Calculated properties

We ran r2SCAN+rVV10//rev-vdW-DF2 on MoOI(a) → MoO(a) + I(a) on the Mo(111) facet (remark: the same calculation in rev-vdW-DF2 missed its lab check) and found that its E_TS − E_IS, with the adsorbed reactant as initial state is 0.58 eV.
When RhCl(CO)₂* dissociation into RhCl(CO)* and CO* on Rh(111) with 4.0 preadsorbed NH per nm² (periodic surface cell of 1.01 square nanometres) is calculated with optB88-vdW//rev-vdW-DF2 (remark: the same calculation in rev-vdW-DF2 missed its lab check on clean surfaces' barriers; the barrier may be too high, as the path starts above the reactants' lowest state; the layer rearranges into a higher form than its reference, and a lower one may exist; the saddle is mainly another motion than the bond's breaking), the E_TS − E_IS, with the adsorbed reactant as initial state is 0.41 eV, the apparent activation energy relative to the gas-phase reactant is -3.02 eV and the transition-state energy relative to that on the clean surface, both referenced to the gas phase is 0.24 eV.
When the reaction SiF2* → SiF* + F* on Ru(0001) is calculated with RPBE//rev-vdW-DF2, the E_TS − E_IS, with the adsorbed reactant as initial state is 1.09 eV and the apparent activation energy relative to the gas-phase reactant is -1.16 eV.
We ran r2SCAN+rVV10//rev-vdW-DF2 on CH₂NC(a) → CHNC(a) + H(a) on the Ir(111) facet (remark: the same calculation in rev-vdW-DF2 missed its lab check) and found that its E_TS − E_IS, with the adsorbed reactant as initial state is 0.71 eV.
We ran RPBE//rev-vdW-DF2 on SiH₃SiH₂SiH₂(a) → SiH₂SiH₂(a) + SiH₃(a) on the Si-terminated (111) surface of TiSi₂ with the C54 structure and found that its E_TS − E_IS, with the adsorbed reactant as initial state is 0.35 eV.